- Sc2HfRh3 (space group Cmmm): DFT-r2SCAN states at the Fermi level per eV per atom of its element (Sc 3d) 0.51, states at the Fermi level per eV per atom of its element (Hf 5d) 0.61, states at the Fermi level per eV per atom of its element (Rh 4d) 0.61
- Fe3Ni12Cu (space group P4/mmm): DFT-r2SCAN states at the Fermi level per eV per atom of its element (Fe 3d) 0.29, states at the Fermi level per eV per atom of its element (Ni 3d) 0.60, states at the Fermi level per eV per atom of its element (Cu 3d) 0.32
- LaFeSi (space group Pnma): DFT-r2SCAN states at the Fermi level per eV per atom of its element (La 5d) 0.45, states at the Fermi level per eV per atom of its element (La 4f) 0.075, states at the Fermi level per eV per atom of its element (Fe 3d) 0.77, states at the Fermi level per eV per atom of its element (Si 3p) 0.16
- Sc5Mg2RuIr2 (space group P4/mbm): DFT-r2SCAN states at the Fermi level per eV per atom of its element (Sc 3d) 0.96, states at the Fermi level per eV per atom of its element (Ru 4d) 0.39, states at the Fermi level per eV per atom of its element (Ir 5d) 0.43